DFT results

chromium–barium neutral-atom pair in isolation, lowest-energy state found, μ > 0 for Ba(δ+) polarity by scalar-relativistic r²SCAN => electric dipole moment μ(r = 2.2 Å) 4.78 D, electric dipole moment μ(r = 2.4 Å) 4.15 D, electric dipole moment μ(r = 2.6 Å) 3.85 D, electric dipole moment μ(r = 2.8 Å) 1.70 D
helium–sodium neutral-atom pair in isolation, lowest-energy state found, μ > 0 for Na(δ+) polarity by scalar-relativistic r²SCAN => electric dipole moment μ(r = 0.6 Å) -1.31 D, electric dipole moment μ(r = 0.7 Å) -1.82 D, electric dipole moment μ(r = 0.8 Å) -2.13 D, electric dipole moment μ(r = 0.9 Å) -2.33 D, electric dipole moment μ(r = 1 Å) -2.50 D, electric dipole moment μ(r = 1.1 Å) -2.64 D
gaseous Mn2(CO)10, name: dimanganese decacarbonyl by ωB97M-V without VV10//ωB97X-D3(BJ) => permanent dipole moment 0.00 D
gaseous Zr(C5Me5)(BH4)2Cl, from the crystal with space group P21/c, 4 formula units per primitive cell by rev-vdW-DF2 => permanent dipole moment 5.50 D, mean r(Zr–Cl) 2.405 Å, mean r(Zr–C) 2.515 Å, mean r(Zr–B) 2.340 Å